compound; symmetry; system; theory; remark; result; expt.
TiSnSSe3; P3m1; neutral Sn vacancy (next to 3 S and 3 Se), 36-atom cell, from the pure elements; MACE-MPA-0+D3(BJ) (machine-learned potential); -; E_form 2.25 eV; -
wurtzite GaN; -; Hf incorporated on the Ga sublattice, on 1 of 18 sublattice sites; r2SCAN; -; "theoretical largest Eg near the Fermi energy 2.305 eV; theoretical E_LUMO − E_HOMO 0.000 eV"; undoped GaN (wurtzite, P63mc): band gap 3.4 eV (at Γ)
Rb2LaInO4; P2/m, #10; -; HSE06; -; theoretical band gap Eg 3.37 eV; -
TiGe3O8; P2/m; neutral O vacancy (site 4 of 4), 48-atom cell, from the pure elements; r2SCAN+D3(BJ); -; E_form 5.48 eV; -
Mg2HfTi3O10; Cm; -; OFR2; doubtful: it includes the strain energy of another functional's geometry; formation enthalpy -3.19 eV/atom; -
HfTi4Se8Te2; P-3m1, #164; -; LDA; -; N(E) within ~0.4 eV of EF 0.452 states/eV per atom; -
TiCu2; Fd-3m, #227; vanadium incorporated on the Ti sublattice, on 1 of 8 sublattice sites; PBEsol; -; substitution energy E_sub 0.47 eV; -
BaYAgTe3; Cmcm, #63; As incorporated on the Te sublattice (3-fold site), on 1 of 18 sublattice sites; r2SCAN+D3(BJ)+SOC; -; "theoretical largest Eg near the Fermi energy 0.867 eV; theoretical E_LUMO − E_HOMO 0.000 eV"; -
Zr6MnIn2; P-62m, #189; neutral Zr monovacancy (14-fold site), 27-atom simulation cell, with respect to the elemental phases; LDA; doubtful: it includes the strain energy of another functional's geometry; E_form 3.36 eV; -
RbKPb2As2; P3m1, #156; Ba incorporated on the Rb sublattice, on 1 of 4 sublattice sites; HSE06; -; "theoretical largest Eg near the Fermi energy 0.636 eV; theoretical E_LUMO − E_HOMO 0.000 eV"; -
MoAlN2(11-20) surface; P3m1, #156; 4.5 Å thick; HSE06; -; N(E) within ~0.2 eV of EF 0.160 states/eV per atom; -
Ti2TaNbAl12; P4/mmm, #123; -; r2SCAN; -; formation enthalpy -0.43 eV/atom; -